Simulation summary

SevenNet-0 (machine-learned potential) run on intermetallic Au2AgAl (#71) finished: bulk modulus = 111 GPa
vdW-DF-cx run on intermetallic VNi2Zn (#123), at the lattice parameters of VRu2Zn finished: net magnetic moment = 0.4 μB per atom
PET-MAD-S 1.6 (machine-learned potential) run on Sr3Ra3Te2O4 (#2) finished: lowest optical phonon at the zone centre (negative if imaginary) = 20.02 cm⁻¹
PBEsol run on CuGa3P2Se2 (P-4m2) finished: lowest optical phonon at the zone centre (negative if imaginary) = 57.22 cm⁻¹, mean lattice thermal conductivity at 300 K = 12.16 W/(m K), lattice thermal conductivity across the c axis at 300 K = 14.12 W/(m K), lattice thermal conductivity along the c axis at 300 K = 8.252 W/(m K), mean lattice thermal conductivity at 300 K with a single isotope of each element = 12.45 W/(m K)
HSE06 run on zinc cyanamide (#122), P = 4 GPa finished: calculated smallest direct gap = 5.427 eV
HSE06 run on Zn3MgSe2Te2 (#6), at the lattice parameters of CdZn3Se2Te2 finished: calculated band gap = 1.8 eV
PBEsol run on intermetallic LaCd5 (#191), at the lattice parameters of LaAg5 finished: resistivity times mean free path, ρλ (along c) = 14.25 10⁻¹⁶ Ω m²
rMS-RPBEl run on intermetallic TiTaMnNi (#216) finished: volume = 14 Å³ per atom
PBEsol run on HgZn3SSeTe2 (#8) finished: calculated band gap = 0.4 eV
r2SCAN run on WPdNi2Ge2 (tungsten palladium nickel germanide) (#99) finished: formation energy = -0.1 eV per atom
r2SCAN+D3(BJ) run on barium indate (#121) finished: mean electronic relative permittivity = 4.141, long-wavelength refractive index (mean over directions) = 2.035, birefringence (extraordinary less ordinary index) = -0.033
MS2 run on Ca4PdZn (P4/mmm) (remark: doubtful: it includes the strain energy of another functional's geometry) finished: formation energy = -0.2 eV per atom
r2SCAN run on TiHfC2 (titanium hafnium carbide) (#166), at the lattice parameters of TiVC2 (remark: without LO-TO splitting) finished: highest zone-center phonon frequency = 858 cm⁻¹
vdW-DF run on Hf2SnGeO8 (C222) finished: mean electron effective mass = 0.49 electron masses
PBEsol run on GaIn3As3Sb (#25), at the lattice parameters of In3GaP3Sb finished: lowest optical phonon at the zone centre (negative if imaginary) = 22.94 cm⁻¹
PBEsol+DMFT run on VB (Pnma) finished: largest lasting moment of a d shell in the paramagnet = 0.117 μB, largest instantaneous moment of a d shell = 1.762 μB, mass enhancement of the quasiparticles = 1.177